Computed values

When Ag5Pb2O6 [C2/m] is calculated with DFT-r2SCAN, the N(E_F) is 0.18 per eV per atom.
We ran GW (G₀W₀@r2SCAN) on PdSe2Br6 [P-1] (start: r²SCAN) and found that its calculated E_g is 2.44 eV.
We ran DFT-PBE on half-Heusler LiMgSb and found that its total magnetic moment per atom is 0.00 μB per atom.
When K2Mn2MoN4 [P42/nnm] is calculated with DFT-r2SCAN, the total magnetic moment per atom is 0.00 μB per atom.